Computed values

Calculations on AgNaPdSe2 [Cmc21] with r²SCAN yield a shortest Pd–Se distance of 2.48 Å, a shortest Ag–Se distance of 2.70 Å and a shortest Na–Se distance of 3.00 Å. Calculations on C2H8Br2Si2 [Pbca] with r²SCAN+rVV10 yield a shortest C–H distance of 1.09 Å, a shortest Si–H distance of 1.48 Å and a shortest Si–Br distance of 2.26 Å. Calculations on CoErH6 [R-3m] with r²SCAN yield a shortest Co–H distance of 1.50 Å and a shortest Er–H distance of 2.34 Å. With r²SCAN, we obtain for AgIn3La6 [P21/m] a nearest-neighbour La–La distance of 3.13 Å, a shortest La–Ag distance of 3.23 Å and a shortest La–In distance of 3.28 Å.